| compound | symmetry | case | theory | remark | result |
|---|---|---|---|---|---|
| gaseous SnI | - | name: tin monoiodide | ωB97M-V//ωB97X-D3(BJ) | - | Sn 5p weight in the excess-electron MO of the relaxed anion 92 %; I 5p weight in the excess-electron MO of the relaxed anion 7 %; root-mean-square radius of the excess electron's orbital at the optimized anion geometry 2.1 angstrom |
| Hf0.5Zr0.5O2 (polar orthorhombic Pca2₁) doped with La on 6.25% of the cation sublattice and charge-balanced by vacancies on 1.56% of O sites | - | (001) film, 0% biaxial strain, Hf15Zr15La2O63 SQS cell, homogeneous polarization switching via the tetragonal phase | DFT-PBEsol | the same calculation in r2SCAN+rVV10 missed its lab check; the tetragonal structure is distorted; real films switch at far lower fields | homogeneous-switching coercive field from the path's steepest slope, forward 10.5 MV/cm; theoretical intrinsic coercivity from the steepest slope of the polarization-reversal path, backward 7.8 MV/cm |
| process CH3C(O)OOH + SiH2F(GeH3) → CH3COOH + SiH2F(OGeH3) in the aqueous phase | - | in pure water, 1 M undissociated molecules, continuum solvation only | PBE0-D3(BJ)/SMD//B3LYP-D4 | checked against only a few measurements | G(products) − G(reactants) at 25 °C -444.7 kJ mol⁻¹ |
| monoclinic HfO2 | P21/c | Br on O's site, on the O site with 3 Hf neighbours at a mean 2.08 Å, net spin 1 μB at charge +2 and 0 μB at charge +1 | DD-r²SCAN | it has rearranged away from the named sites; one charge is never the lowest (negative U); such values missed their lab check | E_rel (q = +2, from the q = +1 geometry) 1.19 eV; mean number of phonons emitted (Huang–Rhys factor) on relaxing in charge state +2 from the charge +1 geometry 44; effective phonon energy at charge +2, +2/+1 configuration coordinate 22 meV; E_rel (q = +1, from the q = +2 geometry) 1.47 eV; mean number of phonons emitted (Huang–Rhys factor) on relaxing in charge state +1 from the charge +2 geometry 54; effective phonon energy at charge +1, +2/+1 configuration coordinate 23 meV |